With HISS, we obtain for Co_Cu in Pt3Cu2Al10 (space group I4/mmm) (on 1 of 4 sublattice sites) a mean density of states in a window of roughly ±0.4 eV centred on EF of 0.321 states/eV per atom.

Calculations on the (0 1 0) ScAsTe surface (space group Pnma) (d_slab = 7.8 Å) with HISS yield an electron affinity of 4.17 eV.

Calculations on V_Pd[0] (site 3 of 4) in LaHf2Pd9 (space group P4/mmm) (calculated in a cell of 24 atoms) with GGA-PBEsol yield a mean density of states in a window of roughly ±0.4 eV centred on EF of 0.133 states/eV per atom.

Calculations on the (11-20) surface of CoPt3Ni3 (space group R3m) (6.6 Å film) with DFT-LDA yield a net magnetization of 0.70 μB/atom.

Calculations on Fe substituting for Co in CoNi3B2 (space group Fmm2) (16.7% Fe) with r2SCAN meta-GGA yield a mean density of states in a window of roughly ±0.4 eV centred on EF of 0.682 states/eV per atom, a spin polarization ratio near the Fermi energy of -29.38 %, a total magnetic moment per cell of 10.31 μ_B and a maximum local spin moment of 2.619 μ_B.

With DFT-LDA, we obtain for an isolated sheet of PtSnNb2S8 (space group Pm) (N = 2 layers) a mean density of states in a window of roughly ±0.2 eV centred on EF of 0.343 states/eV per atom.

Calculations on LaY4As5 (space group C2/m) with HSE06 hybrid DFT yield a computed E_gap of 0.00 eV.

Calculations on the (0 1 0) K4ThO4 surface (space group C2/m) (d_slab = 3.7 Å) with r2SCAN+D3(BJ) yield an electron affinity of 1.03 eV.